Simulation summary

At the DFT (PBEsol) level, B segregated at the Σ9 (114)[1-10] symmetric tilt grain boundary in fcc Ir (1.25 nm² per solute atom) (remark: the same calculation in r2SCAN missed its lab check) shows a min E_seg vs. interstitial solute in bulk Ir (E_seg < 0: segregation favored) of -1.90 eV.